r2SCAN meta-GGA gives Ba2Au5Al5 (Amm2, orthorhombic) a reflectivity (450 nm) of 55 %, a reflectivity (550 nm) of 54 %, a reflectivity (633 nm) of 56 % and a reflectivity (650 nm) of 56 %.
r2SCAN meta-GGA gives Rh2CuGa (P4/mmm, tetragonal) a reflectivity (450 nm) of 52 %, a reflectivity (550 nm) of 54 %, a reflectivity (633 nm) of 55 % and a reflectivity (650 nm) of 55 %.
r2SCAN meta-GGA predicts that LaRuZn3 (P21/m) has a reflectivity (450 nm) of 53 %, a reflectivity (550 nm) of 53 %, a reflectivity (633 nm) of 54 % and a reflectivity (650 nm) of 54 %.
r2SCAN meta-GGA gives YRuRhSi2 (I-4m2, tetragonal) a reflectivity (450 nm) of 40 %, a reflectivity (550 nm) of 54 %, a reflectivity (633 nm) of 50 % and a reflectivity (650 nm) of 50 %.